Calculated properties

Formula & Space group & Case & Functional & Remark & Isotropic ¹³C hyperfine coupling a [MHz] & Axial ¹³C hyperfine coupling b (A∥ = a + 2b) [MHz] & Net spin on the atom (in its Voronoi cell) [electrons] \\
\hline
4H-SiC & P63mc & Mg on Si's site next to Ti on Si's site, 4H polytype, charge 0, spin 1, on the quasi-cubic site of Si and the quasi-cubic site of Si, about C1 symmetry, nucleus: C with 3 Si at 1.83 to 1.85 Å and 1 Mg at 2.12 Å, 3.43 Å from the atom with the most spin & DD-PBE0 on HSE06 geometries & the ground state is unsure & 12.5 & 12.1 & 0.253 \\